{"compound": "O vacancy near the interface of monoclinic HfO2(001) on amorphous SiO2", "system": "within monoclinic HfO2, 2.5 Å away from interface no. 1", "method": "r²SCAN", "remark": "one site in one model; the same calculation in HSE06 missed its lab check", "trap energy above the monoclinic HfO2 valence band, +2/0 transition [eV]": 2.78, "trap energy above the monoclinic HfO2 valence band, 0/-1 transition [eV]": 4.26}